PW91 gives the (11-20) surface of FeMo2 (space group P-3m1) (film thickness 6.5 Å) (remark: doubtful: it includes the strain energy of another functional's geometry) a specific surface energy of 2.67 J/m^2.

PET-MAD-S 1.6 (machine-learned potential) predicts that the (100) surface of ordered Hf0.25Ti0.75 (space group Imm2) (film thickness 9.0 Å) has a specific surface energy of 2.06 J/m^2.

PBE predicts that the (11-20) surface of ferroelectric LiNbO3 (space group R3c) (5.1 Å film) (remark: doubtful: it includes the strain energy of another functional's geometry) has a specific surface energy of 0.76 J/m^2.

SevenNet-l3i5 (machine-learned potential) gives the (11-20) surface of LaAgO2 (space group R-3m) (film thickness 5.7 Å) a specific surface energy of 0.68 J/m^2.

r2SCAN predicts that the (0001) surface of Ta2MoCo9 (space group R-3m) (film thickness 12.3 Å) (remark: doubtful: it includes the strain energy of another functional's geometry) has a specific surface energy of 3.07 J/m^2.

RPBE+D3(BJ) gives the (111) surface of vacancy-ordered double perovskite cesium hexachloroplumbate(IV) (space group Fm-3m) (film thickness 6.3 Å) (remark: doubtful: it includes the strain energy of another functional's geometry) a specific surface energy of 0.20 J/m^2.

optB86b-vdW predicts that the (11-20) surface of InBP2 (space group R3m) (film thickness 3.6 Å) (remark: doubtful: it includes the strain energy of another functional's geometry) has a specific surface energy of 0.33 J/m^2.

PBE gives the (110) surface of Li2AgCd (space group F-43m) (film thickness 4.6 Å) (remark: doubtful: it includes the strain energy of another functional's geometry) a specific surface energy of 0.67 J/m^2.